Formula & Space group & System & Method & Remark & Result \\
\hline
BaMg$_2$Au$_4$Zn & R$\bar{3}$m & - & vdW-DF3-opt2 & doubtful: it includes the strain energy of another functional's geometry & formation energy -0.54 eV/atom \\
Ca2Ag2Te2ICl & C2/m & - & r²SCAN+D3(BJ) & - & mean distance from I to its 3 nearest neighbours 3.161 Å; mean distance from Cl to its 3 nearest neighbours 2.789 Å \\
InCrS3 & - & neutral S vacancy (next to 1 Cr and 2 In) in a sheet, 20-atom cell & r²SCAN+rVV10 & doubtful & ionization energy 6.23 eV \\
Sc$_3$Cu$_3$SeS$_5$ & P31m & - & MACE-MPA-0 (machine-learned potential) & - & transverse speed of sound in a polycrystal 2.846 km/s; elastic Debye temperature 356.0 K \\
Hf$_3$Zr$_3$AuSb$_2$ & P31m & Pb substituting for Sb (Pb$_{\mathrm{Sb}}$), 1 in every 6 substituted & MS0 & - & density of states within about 0.4 eV of the Fermi level 0.658 states/eV per atom \\
ScAg$_2$Zn & P4mm & (110) surface, t$_{film}$ = 11.7 Å & DFT (LDA) & - & work function 4.25 eV \\
Pb$_3$Sn$_2$STe$_4$ & R3m & - & DFT (LDA) & - & hole mass (harmonic mean over directions) 0.121 m_e \\
La3Pd & Cmcm & neutral Pd vacancy, 24-atom cell, Pd-rich & DFT (r2SCAN) & - & formation energy 2.02 eV \\